{"formula": "Ca4Bi3SbO14", "sg": "C2/m", "xc": "DFT (PBEsol)", "energy of mixing from Ca2Bi2O7 and Ca2Sb2O7 in the Imma structure [meV/atom]": 8.381}